Computed values

Compound & Space group & Method & Result \\
\hline
NH$_{4}$VO$_{2}$(SO$_{4}$)·3H$_{2}$O & P2$_{1}$ & r2SCAN+rVV10 & electron effective mass along a direction 2° from [100] 2.1 m_e; electron effective mass along [010] 19 m_e \\
La3RhIn5 & P-62m & r2SCAN & nearest-neighbour La–Rh distance 2.96 Å; nearest-neighbour Rh–In distance 2.97 Å; distance between nearest indium atoms 3.01 Å \\
Pd$_{5}$AgAu$_{6}$ & Cmmm & r2SCAN & R(450 nm) 51 %; R(550 nm) 56 %; R(633 nm) 60 %; R(650 nm) 60 % \\
YRhIn4Ga & P4/mmm & r2SCAN & worst-axis resistivity scaling figure of merit ρ$_{0}$ × λ 23.4 ×10⁻¹⁶ Ω m² \\
Y$_{2}$MnCoGe$_{2}$C & Cm & r2SCAN & Y 4d orbital occupancy per atom 2.1; Mn 3d orbital occupancy per atom 5.7; mean energy of the filled manganese 3d states measured from the Fermi level -2.67 eV; Co 3d orbital occupancy per atom 7.8; mean energy of the filled cobalt 3d states measured from the Fermi level -2.21 eV; Ge 4s orbital occupancy per atom 1.4 \\
Sr$_{3}$Pd$_{4}$Al$_{2}$ & C2/m & r2SCAN & Im ε$_{inter}$ at ħω = 0.5 eV 76; Im ε$_{inter}$ at ħω = 0.75 eV 51; Im ε$_{inter}$ at ħω = 1 eV 31; Im ε$_{inter}$ at ħω = 1.25 eV 17; Im ε$_{inter}$ at ħω = 1.5 eV 11; Im ε$_{inter}$ at ħω = 2 eV 6.8 \\
RhPt$_{3}$Cu$_{2}$ & P4/mmm & r2SCAN & d ln μ/d ln V of the magnetic moment μ 3.00; bulk modulus (K) 224 GPa \\
NbZnAl$_{2}$ & I$\bar{4}$m2 & r2SCAN & PDOS(E$_{F}$) of niobium 4d orbitals per eV per atom of Nb 0.95; PDOS(E$_{F}$) of zinc 3d orbitals per eV per atom of Zn 0.019; PDOS(E$_{F}$) of aluminum 3p orbitals per eV per atom of Al 0.16 \\
VMnCo$_{2}$ & Fm$\bar{3}$m & r2SCAN & Bader partial charge averaged over V sites 1.03 e; Bader partial charge averaged over Mn sites 0.37 e; Bader partial charge averaged over Co sites -0.70 e \\
Sc4SiAsTe2 & P2/m & r2SCAN & unscreened Drude plasma energy 3.25 eV; unscreened plasma energy (minimum over polarisation directions) 2.65 eV; position of the lowest plasmon resonance 16.62 eV; solar absorptance α$_{s}$ (opaque) 60 %; T$_{vis}$ of a 10 nm film 38 %; hyperbolic spectral bandwidth Δ(ħω) 0.05 eV \\
La$_{3}$Pd$_{4}$Ge$_{2}$ & C2/m & r2SCAN & unscreened Drude plasma energy 2.82 eV; unscreened plasma energy (minimum over polarisation directions) 1.68 eV; position of the lowest plasmon resonance 11.07 eV; quasi-static Q$_{LSPR}$ (−ε$_{1}$/ε$_{2}$) at 633 nm 0.38; solar absorptance α$_{s}$ (opaque) 44 %; T$_{vis}$ of a 10 nm film 38 % \\
Nb$_{3}$WSe$_{2}$S$_{6}$ & Imm2 & r2SCAN+rVV10 & modulus of rigidity 32.2 GPa; modulus of elasticity 79.8 GPa; lateral contraction ratio ν 0.24; crystal density 5.67 g/cm³; bulk modulus (K) 36.5 GPa; A$_{U}$ 5.3 \\
Sc2Pd9Te & P4/mmm & r2SCAN & Bader partial charge averaged over Sc sites 1.67 e; Bader partial charge averaged over Pd sites -0.41 e; Bader partial charge averaged over Te sites 0.32 e \\
SrCu$_{3}$Zr$_{4}$O$_{12}$ & Im$\bar{3}$ & r2SCAN & pressure derivative of the band gap 2.5 meV/GPa; theoretical band-gap deformation potential dE_g/d ln V -0.50 eV; theoretical logarithmic volume derivative of the minimum direct bandgap -0.35 eV; d ln μ/d ln V of the magnetic moment μ 0.14; bulk modulus (K) 201 GPa \\
La$_{3}$Mg$_{7}$Ga$_{4}$ & C2/m & r2SCAN & plasma frequency 2.44 eV; Fermi velocity v$_{F}$ (rms) 3.68 ×10⁵ m/s; resistivity–mean free path product (ρλ) 33.1 ×10⁻¹⁶ Ω m²; smallest intraband plasma frequency 2.02 eV; maximum plasma frequency 2.94 eV; electrical resistivity times electron mean free path (ρ·λ) for transport along the best axis 24.0 ×10⁻¹⁶ Ω m² \\
NiIr$_{3}$Si$_{2}$ & P$\bar{4}$m2 & r2SCAN & Im ε$_{inter}$ at ħω = 3 eV 8.9; Im ε$_{inter}$ at ħω = 5 eV 8.3 \\
Sc2ZrCu3 & P4/mmm & r2SCAN & T$_{N}$ 149 K; mean-field transition temperature T$_{MF}$ 291 K; T$_{CW}$ 282 K; magnon bandwidth W 344 meV; fastest spin-wave speed 7.3 km/s; slowest spin-wave velocity v$_{sw}$ 3.7 km/s \\
Eu2MgH6 & P-3m1 & r2SCAN & magnetic moment per atom 1.56 μB per atom \\
Tl2UCl6 & P21/c & r2SCAN+U & distance to the convex hull 0.0 meV/atom; crystal density 4.77 g/cm³ \\
Rb$_{2}$Nd$_{2}$PaS$_{6}$ & C2/m & r2SCAN+rVV10 & effective DOS N$_{v}$ (T = 300 K) 6.3e+20 per cm³; ΔE to next VB (same spin) 2.22 eV; ΔE to VB top of opposite spin 2.28 eV \\
GaCrSnO$_{6}$ & P4$_{2}$nm & r2SCAN+U & Bader partial charge averaged over Ga sites 2.05 e; Bader partial charge averaged over Cr sites 2.24 e; Bader partial charge averaged over Sn sites 2.61 e; Bader partial charge averaged over O sites -1.15 e \\
Na4Pt3O8 & R-3m & r2SCAN & avg. Bader vol. (Na) 8.6 Å3; avg. Bader vol. (Pt) 13.5 Å3; avg. Bader vol. (O) 14.2 Å3 \\
Sc$_{2}$PtGe & P2$_{1}$/m & r2SCAN & average interband ε₂ between 800 and 2500 nm 32 \\
Pt2CuGa & I4/mmm & r2SCAN & E$_{f}$ -0.52 eV per atom \\